the polar Pca2₁ phase of ZrO2 with 6.25 cat.% Ge ((001) layer strained biaxially by -2%, random alloy modelled by a single Zr30Ge2O64 SQS, no domain walls, long axis as 1 and polarization direction as 3, fluorite taken as the nonpolar reference) was studied in DFT (r2SCAN) (remark: not checked against measurements), where its C44 equals 84 GPa, its C55 equals 78 GPa and its C66 equals 124 GPa.
Within DFT-PBEsol, barium-doped ZrO2 in the polar Pca2_1 phase, Ba on 3.12% of cation sites with compensating V_O on 1.56% of O sites ((111) layer strained biaxially by +1%, random alloy modelled by a single Zr31BaO63 SQS, no domain walls, long axis as 1 and polarization direction as 3, fluorite taken as the nonpolar reference) (remark: not checked against measurements) is found to have a C44 of 76 GPa, a C55 of 71 GPa and a C66 of 101 GPa.
Within r²SCAN+rVV10, polar orthorhombic (Pca21) Hf0.5Zr0.5O2 with Sr on 3.12% of the cation sites and compensating vacancies on 1.56% of the O sites ((111) film at -1% biaxial strain, one quasi-random Zr16Hf15SrO63 cell, single domain, axis 1 the long one and 3 along the polarization as counted from fluorite) (remark: not checked against measurements) is found to have a C44 of 91 GPa, a C55 of 91 GPa and a C66 of 124 GPa.
Within hybrid DFT (HSE06), Al,F-codoped polar orthorhombic Hf0.5Zr0.5O2 (Pca2₁) with Al on 12.5% of cation sites and F on 6.25% of anion sites (cell and ions relaxed to zero stress, single Hf14Zr14Al4O60F4 SQS cell, single-domain state, 1 along the long axis, 3 along P measured from the fluorite phase) (remark: not checked against measurements; a more distorted form of the stress-free polar phase is lower) is found to have a C44 of 79 GPa, a C55 of 30 GPa and a C66 of 86 GPa.
dysprosium-doped HfO2 in the polar Pca2_1 phase, Dy on 12.5% of cation sites with compensating V_O on 3.12% of O sites (cell and ions relaxed to zero stress, single Hf28Dy4O62 SQS cell, single-domain state, 1 along the long axis, 3 along P measured from the fluorite phase) was studied in DFT-PBEsol (remark: not checked against measurements), where its C44 equals 74 GPa, its C55 equals 54 GPa and its C66 equals 100 GPa.
Within DFT (LDA), yttrium-doped ZrO2 in the polar Pca2_1 phase, Y on 6.25% of cation sites with compensating V_O on 1.56% of O sites ((001) layer strained biaxially by 0%, random alloy modelled by a single Zr30Y2O63 SQS, no domain walls, long axis as 1 and polarization direction as 3, fluorite taken as the nonpolar reference) (remark: not checked against measurements) is found to have a C44 of 80 GPa, a C55 of 80 GPa and a C66 of 114 GPa.
polar orthorhombic (Pca21) Hf0.5Zr0.5O2 ((011) film at -3% biaxial strain, one quasi-random Hf16Zr16O64 cell, single domain, axis 1 the long one and 3 along the polarization as counted from fluorite) was studied in DFT (LDA) (remark: not checked against measurements), where its C44 equals 84 GPa, its C55 equals 104 GPa and its C66 equals 150 GPa.
gadolinium-doped HfO2 in the polar Pca2_1 phase, Gd on 6.25% of cation sites with compensating V_O on 1.56% of O sites ((111) layer strained biaxially by 0%, random alloy modelled by a single Hf30Gd2O63 SQS, no domain walls, long axis as 1 and polarization direction as 3, fluorite taken as the nonpolar reference) was studied in DFT (LDA) (remark: not checked against measurements), where its C44 equals 89 GPa, its C55 equals 88 GPa and its C66 equals 126 GPa.
Sc,F-codoped polar orthorhombic HfO2 (Pca2₁) with Sc on 3.12% of cation sites and F on 1.56% of anion sites (cell and ions relaxed to zero stress, single Hf31ScO63F SQS cell, single-domain state, 1 along the long axis, 3 along P measured from the fluorite phase) was studied in DFT-PBEsol (remark: not checked against measurements), where its C44 equals 90 GPa, its C55 equals 91 GPa and its C66 equals 131 GPa.
polar orthorhombic (Pca21) HfO2 with Mg on 3.12% of the cation sites and compensating vacancies on 1.56% of the O sites (stress-free, one quasi-random Hf31MgO63 cell, single domain, axis 1 the long one and 3 along the polarization as counted from fluorite) was studied in DFT (r2SCAN) (remark: not checked against measurements), where its C44 equals 90 GPa, its C55 equals 84 GPa and its C66 equals 125 GPa.
yttrium-doped HfO2 in the polar Pca2_1 phase, Y on 6.25% of cation sites with compensating V_O on 1.56% of O sites ((001) layer strained biaxially by -2%, random alloy modelled by a single Hf30Y2O63 SQS, no domain walls, long axis as 1 and polarization direction as 3, fluorite taken as the nonpolar reference) was studied in r²SCAN+rVV10 (remark: not checked against measurements), where its C44 equals 96 GPa, its C55 equals 97 GPa and its C66 equals 142 GPa.
Within DFT (LDA), yttrium-doped Hf0.5Zr0.5O2 in the polar Pca2_1 phase, Y on 6.25% of cation sites with compensating V_O on 1.56% of O sites ((111) layer strained biaxially by +2%, random alloy modelled by a single Hf15Zr15Y2O63 SQS, no domain walls, long axis as 1 and polarization direction as 3, fluorite taken as the nonpolar reference) (remark: not checked against measurements) is found to have a C44 of 78 GPa, a C55 of 65 GPa and a C66 of 102 GPa.
Within DFT (LDA), indium-doped HfO2 in the polar Pca2_1 phase, In on 6.25% of cation sites with compensating V_O on 1.56% of O sites ((001) layer strained biaxially by 0%, random alloy modelled by a single Hf30In2O63 SQS, no domain walls, long axis as 1 and polarization direction as 3, fluorite taken as the nonpolar reference) (remark: not checked against measurements) is found to have a C44 of 90 GPa, a C55 of 91 GPa and a C66 of 127 GPa.
Within DFT (LDA), zinc-doped ZrO2 in the polar Pca2_1 phase, Zn on 9.38% of cation sites with compensating V_O on 4.69% of O sites (cell and ions relaxed to zero stress, single Zr29Zn3O61 SQS cell, single-domain state, 1 along the long axis, 3 along P measured from the fluorite phase) (remark: not checked against measurements) is found to have a C44 of 60 GPa, a C55 of 71 GPa and a C66 of 89 GPa.
Within DFT (r2SCAN), polar orthorhombic (Pca21) HfO2 with Ti on 6.25% of the cation sites ((001) film at -1% biaxial strain, one quasi-random Hf30Ti2O64 cell, single domain, axis 1 the long one and 3 along the polarization as counted from fluorite) (remark: not checked against measurements) is found to have a C44 of 96 GPa, a C55 of 95 GPa and a C66 of 143 GPa.
polar orthorhombic (Pca21) Hf0.5Zr0.5O2 with La on 12.5% of the cation sites, Ge on 6.25% of the cation sites and compensating vacancies on 3.12% of the O sites (stress-free, one quasi-random Hf13Zr13La4Ge2O62 cell, single domain, axis 1 the long one and 3 along the polarization as counted from fluorite) was studied in DFT (r2SCAN) (remark: not checked against measurements), where its C44 equals 54 GPa, its C55 equals 46 GPa and its C66 equals 79 GPa.